Calculated properties

Formula & Space group & Case & Method & Result \\
\hline
Mo$_3$Ru & #10 & at the lattice parameters of Mo$_3$Ag & optB88-vdW & mean density of states in a window of roughly ±0.2 eV centred on E$_F$ 1.215 states/eV per atom; avg. Fermi velocity v$_F$ 3.749 10⁵ m/s \\
Ga$_2$S$_2$Te & #160 & - & LAK & mean density of states in a window of roughly ±0.2 eV centred on E$_F$ 0.230 states/eV per atom \\
Ta$_3$Cr & #123 & - & DFT-PBEsol & mean density of states in a window of roughly ±0.2 eV centred on E$_F$ 1.221 states/eV per atom; avg. Fermi velocity v$_F$ 4.445 10⁵ m/s \\
TiAuZnAl & #47 & - & r2SCAN+SOC & mean density of states in a window of roughly ±0.2 eV centred on E$_F$ 0.516 states/eV per atom; avg. Fermi velocity v$_F$ 4.670 10⁵ m/s \\
antiperovskite Sc$_3$InN & #221 & -1.2% [110] uniaxial strain & optB88-vdW & mean density of states in a window of roughly ±0.2 eV centred on E$_F$ 0.482 states/eV per atom; strain energy E$_s$ 1.686 meV atom⁻¹; longitudinal stress in uniaxial tension (+) or compression (−) -2.478 GPa \\
Y2Ga & I4/mmm & - & SCAN & mean density of states in a window of roughly ±0.2 eV centred on E$_F$ 0.818 states/eV per atom; avg. Fermi velocity v$_F$ 3.043 10⁵ m/s \\
InAlSe$_2$Te & #8 & - & r2SCAN+D3(BJ) & mean density of states in a window of roughly ±0.2 eV centred on E$_F$ 0.044 states/eV per atom \\
Ti3O & Cmcm & - & DFT-PBEsol & mean density of states in a window of roughly ±0.2 eV centred on E$_F$ 1.303 states/eV per atom \\